## orthorhombic Pd6 Se1 (100) surface (Pnma, No. 62)
the study of adsorption in HSE06+D4 (starting from r2SCAN's structures) results
C* adsorption energy ΔE_ads (hybrid DFT, HSE06+D4): 0.61 eV

## orthorhombic In1 Pd1 Zn1 (130) surface (Cmcm, No. 63)
the study of adsorption in HSE06+D4 (starting from r2SCAN's structures) results
C* adsorption energy ΔE_ads (hybrid DFT, HSE06+D4): 4.10 eV
ΔE_ads(CH₃) at the HSE06-D4 level: 0.89 eV
ΔΔE_ads(C − CH₃) with the D4-corrected HSE06 hybrid functional: 3.21 eV